Within DD-PBE0, interstitial H in amorphous In-Ga-Sn-O with an In:Ga:Sn atomic ratio of 1:1:1 (mean across sites) (remark: a learned potential made the glass; not checked against measurements; in r2SCAN it would probably ionise first at some sites) is found to have a lowest single-hop barrier (charge -1, H moves among the metals) of 0.70 eV.
Within PBE0-D3(BJ)//ωB97X-D3(BJ), the gas-phase silylation Ni(CH2CHCH2)Cp + Si2Cl6 → Ni(SiCl3)Cp + SiCl3CH2CHCH2 (remark: not checked against measurements; a far lower saddle may exist) is found to have a transition-state enthalpy at 298 K (relative to the separated reactants, singlet path, step 1 of 2) of 122.0 kJ/mol.
A Ga atom (bonded to 4 O; 3.78 Å from the defect) at interstitial H (charge -1; as H on metal; nearest metals Ga at 1.7 Å, Ga at 1.8 Å, Zn at 2.7 Å, Zn at 3.0 Å and Ga at 3.1 Å) in amorphous gallium zinc oxide with an atomic Ga:Zn ratio of 2:1 was studied in HSE06 on r²SCAN geometries (remark: such values missed their lab check; a learned potential made the glass; usually not the lowest form at this charge), where its quadrupole coupling C_Q of ⁷¹Ga equals -16.9 MHz.
the reaction SiBrI3* → SiBrI2* + I* on Si-terminated Mo5Si3(110) was studied in r²SCAN+rVV10//rev-vdW-DF2 (remark: not checked against measurements), where its reaction energy (each species adsorbed separately) equals -0.48 eV.
Within harmonic transition-state theory on r²SCAN+rVV10//rev-vdW-DF2, the reaction CH3CH2I* → C2H5* + I* on Ir(111) precovered with 7.8 CO per nm² (1.03 nm² cell) (remark: the same calculation in rev-vdW-DF2 missed its lab check on clean surfaces' barriers; the barrier may be too high, as the path starts above the reactants' lowest state; the layer rearranges into a higher form than its reference, and a lower one may exist; any barrier to entering the layer is left out; further bonds break past the saddle) is found to have a log10 of the reaction probability per collision from the gas (300 °C, if the layer doesn't block it) of -0.9.
Within DD-RSH-CAM, bismuth incorporated on the magnesium sublattice (Bi_Mg) in normal spinel magnesium aluminum oxide (remark: spin-orbit coupling matters here, and is left out; the carriers may be the host's own; a charge may not be stable; the host's gap may be too wide) is found to have a transition level above valence band (+3/+2) of 2.21 eV and a transition level below conduction band (+3/+2) of 7.03 eV.
Within HSE06 on r²SCAN geometries, an O atom (bonded to 4 Zn; 3.85 Å from the defect) at interstitial H (charge -1; as a hydroxyl; nearest metals Zn at 2.2 Å, Zn at 2.4 Å, Zn at 2.5 Å, Zn at 2.5 Å and Zn at 2.6 Å) in amorphous indium zinc oxide with an atomic In:Zn ratio of 1:2 (remark: such values missed their lab check; a learned potential made the glass; it may ionize in a larger cell; metals trap two of the electrons, and in HSE06 such forms are almost never as stable as charge +1; includes a lasting rearrangement of the glass) is found to have a quadrupole coupling C_Q of ¹⁷O of 1.77 MHz.
A lithium–nitrogen defect pair (Li_Ga–N_O) in β-gallia (C2/m, No. 12) (C1-symmetric configuration at the Ga (CN 4) and O (CN 3) positions, charge +3) was studied in HSE06 at r²SCAN's lattice, where its mean distance from N to 2 O neighbours (for the defect's N) equals 1.235 Å and its bond length Li-O (the shortest at the defect) equals 1.715 Å.
Ti impurity in niobium mononitride (P-6m2, No. 187) (chemical potentials bounded by the elemental phases or spontaneous vacancy formation, competing compounds not considered) was studied in PBEsol on r²SCAN geometries (remark: the same calculation in r2SCAN missed its lab check), where its equilibrium activation energy of diffusion by Nb vacancies, from its most stable site (Nb-rich) equals 6.57 eV and its equilibrium activation energy of diffusion by Nb vacancies, from its most stable site (N-rich) equals 3.91 eV.
The metal with the most spin at an O vacancy holding one H (charge 0; with one electron trapped on metals) in amorphous gallium zinc oxide with an atomic Ga:Zn ratio of 1:2 was studied in HSE06 on r²SCAN geometries (remark: not checked against measurements; a learned potential made the glass; the isotropic part lacks core polarization; such forms are almost never the stable ones; some sites may ionize in a larger cell; some sites aren't minima in HSE06), where its isotropic ⁶⁷Zn hyperfine coupling (mean over 8 sites where that is Zn) equals 460 MHz, its isotropic ⁶⁷Zn hyperfine coupling (lowest of 8 sites where that is Zn) equals 304 MHz, its isotropic ⁶⁷Zn hyperfine coupling (highest of 8 sites where that is Zn) equals 723 MHz and its scatter (1σ) of the isotropic ⁶⁷Zn hyperfine coupling (over 8 sites where that is Zn) equals 172 MHz.
Within HSE06-D3(BJ) on r²SCAN+rVV10 geometries, a vertically stacked bilayer of PtSSe over ZrS₂ (PtSSe ordered S-Pt-Se from below) at the midway point between AbC AbC and AbC BcA stacking (stacking written from the bottom layer up, anion sites capitalized, lattice mismatch fully accommodated by strain) (remark: not checked against measurements) is found to have an electrostatic potential step (vacuum above minus below) of 741.7 mV.
the gas-phase ligand exchange SiH2I2 + SiCl4 → SiHClI2 + SiHCl3 was studied in ωB97M-V//ωB97X-D3(BJ) (remark: not checked against measurements), where its reaction enthalpy at 298 K equals -0.6 kJ/mol, its Gibbs energy of reaction at 100 °C and 1 bar equals -7.6 kJ/mol, its Gibbs energy of reaction at 200 °C and 1 bar equals -9.4 kJ/mol, its Gibbs energy of reaction at 300 °C and 1 bar equals -11.2 kJ/mol and its Gibbs energy of reaction at 400 °C and 1 bar equals -12.9 kJ/mol.
One triplet O2 molecule in CaMgSi₂O₆ (amorphous) (lowest-energy solute site in one amorphous cell, centred 2.24 Å from the nearest atom of the solute-free host, minimum solute–host separation r(O–O) = 2.48 Å) was studied in PBE0-D3(BJ) on r²SCAN+rVV10 geometries (remark: not checked against measurements; a learned potential made the glass; the search can miss sites where the gas takes an electron or reacts), where its solution energy (from the free gas, negative if bound) equals 0.50 eV.
Within r²SCAN+rVV10, Si(100)-p(2×2) + 8.5 I/nm², adsorbed on the bare buckled-dimer surface (periodic surface cell, 1.18 nm² in area) (remark: a rebuilt layer, which a real surface needn't reach) is found to have a mean Bader charge before the modification (surface Si bonded to 1 I of the added atoms) of -0.01 e, a mean Bader charge after the modification (surface Si bonded to 1 I of the added atoms) of 0.35 e, a mean length of the intact back bonds to Si before the modification (surface Si bonded to 1 I of the added atoms) of 2.359 Å and a mean length of the intact back bonds to Si after the modification (surface Si bonded to 1 I of the added atoms) of 2.378 Å.
Within B3LYP-D4/C-PCM with no outer waters, aqueous [Ce(NO3)(H2O)8]³⁺ (tricapped trigonal prismatic, singlet, ligand bound by 1 O; ligand, in any protonation state: nitrate) is found to have a bond length from Ce to the ligand's O of 2.364 Å, a shortest bond length from Ce to water of 2.420 Å and a longest bond length from Ce to water of 2.485 Å.
Within LC-ωPBE-D3(BJ)/SMD//B3LYP-D4, the wet-etch step in which HF in water breaks the W-O bond of the WO₃ cluster model WO₂(OH)-OWO₂OH (2 additional explicit water molecules, 1 M etchant, pathway in which the metal first binds the incoming group) (remark: this method missed its lab check; a lower path may exist; rough, as its top isn't a saddle; the metal has fewer neighbors than in many solids, so may react far more easily than its film; the metal may hold too few waters; ωB97M-V's barriers on metals are below measured ones; forms with a further bridge, which can be much lower, were left out) is found to have a Gibbs energy barrier at 25 °C (largest rise from the reactants or any minimum reached first) of 45.7 kJ/mol and a log10 of the Eyring rate per bond in s⁻¹ (25 °C, 1 mol/L of etchant) of 4.8.
Within DFT (r2SCAN), platinum incorporated on the silicon sublattice (Pt_Si) in titanium disilicide (Cmcm, No. 63) (lowest-energy inequivalent site, rich limits bounded by the elemental phases or spontaneous vacancy formation, competing compounds not considered) (remark: not checked against measurements) is found to have a solution energy (Ti-rich, Pt from bulk Pt) of -1.71 eV and a solution energy (Si-rich, Pt from bulk Pt) of -1.01 eV.
Within RPBE, an ordered alloy with Ge substituting for 1 of 16 W atoms in tungsten (Im-3m, No. 229) (charge-neutral W₁₅Ge cell with Pm-3m symmetry, uniaxial tensile loading along [100], all other stress components relaxed to zero) is found to have a true tensile stress (at 13.8% tensile strain) of 21.7 GPa, a true tensile stress (at 15% tensile strain) of 21.6 GPa and a true tensile stress (at 17.5% tensile strain) of 19.8 GPa.
Within LAK on r²SCAN geometries, an O atom (bonded to 4 In; 3.55 Å from the defect) (the higher in coupling of 2 such) at interstitial H (charge +1; as a hydroxyl; nearest metals In at 2.4 Å, In at 2.4 Å, In at 2.8 Å, In at 2.9 Å and In at 2.9 Å) in amorphous indium gallium oxide with an atomic In:Ga ratio of 3:1 (remark: such values missed their lab check; a learned potential made the glass) is found to have a quadrupole coupling C_Q of ¹⁷O of -1.31 MHz.
HCl on Cl-precovered Mo(321) (7.2 Cl/nm²) (slab area 1.11 × 10⁻¹⁴ cm² per cell) was studied in optB88-vdW//rev-vdW-DF2 (remark: the same calculation in rev-vdW-DF2 missed its lab check on clean surfaces; an adsorbed state may be short-lived; it binds differently on the clean surface), where its change in adsorption energy from the clean surface (positive if weaker) equals 0.13 eV.
Mgᵢ diffusion in Al1 C1 Ti2 (P6₃/mmc, No. 194) was studied in DFT (r2SCAN) (remark: not checked against measurements), where its migration barrier (within the (001) plane) equals 0.23 eV, its upper bound on the migration barrier (in all three dimensions) equals 7.44 eV and its solution energy at the highest saddle (against bulk Mg) equals 2.14 eV.
Within RPBE, a supported W_6 cluster on bare RuAl(110) (lowest-energy structure found, unreacted with the surface) (remark: the same calculation in r2SCAN+rVV10 missed its lab check) is found to have a binding energy per atom against isolated adatoms (positive if bound) of 0.49 eV, an energy to detach one atom as an isolated adatom of 0.30 eV, an energy per atom relative to the bulk metal of 1.46 eV, a binding energy per atom against free atoms (positive if bound) of 6.20 eV, an energy to split into adsorbed clusters of 4 and 2 atoms of 1.18 eV and an energy to split into adsorbed clusters of 3 and 3 atoms of 1.46 eV.
Within optB88-vdW//rev-vdW-DF2, the decomposition of SiHCl₃* to SiCl₃* + H* over silicon-terminated TaSi₂(10-12) with preadsorbed chlorine (7.9 atoms/nm²) (slab area 1.53 × 10⁻¹⁴ cm² per cell) (remark: the same calculation in rev-vdW-DF2 missed its lab check on clean surfaces' barriers; the surface itself rearranges; counts from the reactant's rearranged layer; the top may be too high, as its layer is in a higher form than the reactant's; may include a further rebuilding of the surface) is found to have an energy of the transition state relative to the gas-phase reactant of 1.09 eV.
P on Si's site next to P on Si's site in Si2N2O (Cmc21) (charge -1, spin 1/2, about C1 symmetry, nucleus: N with 2 Si at 1.71 to 1.74 Å and 1 P at 1.73 Å, 1.73 Å from the atom with the most spin) was studied in hybrid DFT (HSE06) (remark: this charge is never the stable one), where its isotropic ¹⁴N hyperfine coupling a equals 1.86 MHz, its axial ¹⁴N hyperfine coupling b (A∥ = a + 2b) equals 3.17 MHz, its quadrupole coupling eQVzz/h of ¹⁴N equals -2.58 MHz, its field-gradient asymmetry η equals 0.51, its net spin on the atom (in its Voronoi cell) equals 0.070 electrons and its net s spin on the atom (in its PAW sphere) equals 0.001 electrons.
The reaction O-H* + Ti(NMe2)4 → O-Ti(NMe2)3* + HNMe2 (first ligand exchange) on hydroxylated cubic bixbyite In₂O₃(111) with 3.4 bridging OH groups per nm² (slab model with a 1.78 nm² lateral cell) was studied in r²SCAN+rVV10, where its zero-point correction to the adsorption energy before reaction equals 0.02 eV.
Within RPBE on r²SCAN geometries, an Be atom dissolved interstitially in amorphous Ta₅₀C₂₅N₂₅ (relaxed from the largest voids, site-averaged) (remark: the same calculation in r2SCAN missed its lab check; a learned potential made the glass; the glass settled further at some sites; single hops understate the barrier to diffusion) is found to have a barrier of the easiest single hop of 1.19 eV.
Within rev-vdW-DF2, the band of the Mo-N stretch of N bonded to Mo and Si (mixed with the Si-N stretch of N bonded to Mo and Si; twist of NH2 bonded to two Si; one mode per cell) at the reacting site after the step N-MoF5* + NH3 → N-MoF4(NH2)* + HF (earlier: MoF6 binds at N-H and loses F as HF; one surface proton had also moved) on β-phase Si₃N₄ (0001) surface with areal densities of 6.0 NH₂/nm² and 6.0 NH/nm² (computational cell 1.5 nm² in area) (remark: such values missed their lab check in r2SCAN+rVV10; the product may have lower forms) is found to have a harmonic wavenumber of 1060 cm-1.
The band of the scissor of SiH2 bonded to two O (mixed with the Si-O stretch of O bonded to Ga and Si; one mode per cell) at the reacting site after the step O-SiH3* + H2O → O-SiH2(OH)* + H2 (earlier: SiH3(NiPr2) binds at O-H and loses NiPr2 as HNiPr2) on a-InGaZnO₄ (6.9 OH/nm²) (computational cell 1.2 nm² in area) was studied in rev-vdW-DF2 (remark: such values missed their lab check in r2SCAN+rVV10; one small patch, and a learned potential made the glass; the product may have lower forms), where its harmonic wavenumber equals 979 cm-1.
Within hybrid DFT (HSE06), interstitial H near the interface of SiO2 on Si(111) (5.2 Å into the amorphous SiO2 from interface 1, bonded to 1 H at charge +1, bonded to 1 H at charge -1) (remark: one site in one model; shallow levels aren't counted; its rebonding leaves an atom further out short of a bond; the defect moves or rebonds away from this site) is found to have a stable charge with the Fermi level at the VBM of Si of 1 e and a stable charge with the Fermi level at the CBM of Si of -1 e.
Cobalt incorporated on the titanium sublattice (Co_Ti) in rutile (titania) (total magnetization (μB): 2 for q = +1, 1 for q = 0) was studied in DFT (r2SCAN) (remark: one charge is never the lowest (negative U); the same atoms are lower as another defect; one charge would lose its carrier to a band; depends on the cell's size; from an extrapolated curve; such barriers missed their lab check, and real ones can be far lower), where its Marcus capture barrier (electron capture at charge +1) equals 1.08 eV.
Within DFT (r2SCAN), a silicon–zinc defect pair (Si_Ga–Zn_Ga) in zincblende gallium(III) arsenide (charge 0, Cs symmetry, local vibrational mode: the highest of 3) is found to have a share of the mode's kinetic energy (on the defect's Si) of 0.82, a share of the mode's kinetic energy (on an As 2.37 Å from the defect's Si) of 0.11, a share of the mode's kinetic energy (on an As 2.40 Å from the defect's Si) of 0.04 and an angle of the motion from a ⟨110⟩ direction (for the defect's Si) of 17 degrees.
Within DFT (r2SCAN), a free-standing (112) nanofilm (thickness 1.09 nm) of niobium phosphide (I4₁md, No. 109) (asymmetric slab of 10 atomic layers, ordered H adlayer of 3.4 atoms/nm² on the Nb-terminated top surface, T = 300 K, transport along [1-10], projected onto atomic spheres) (remark: magnetic here, unlike the bulk, perhaps spuriously; functionals differ widely on its moments) is found to have a share of the ballistic conductance (layer 6 from the top, P) of 0.6 %, a share of the ballistic conductance (layer 7 from the top, Nb) of 9.7 %, a share of the ballistic conductance (layer 8 from the top, P) of 0.6 %, a share of the ballistic conductance (layer 9 from the top, Nb) of 27.3 % and a share of the ballistic conductance (layer 10 from the top, P) of 1.6 %.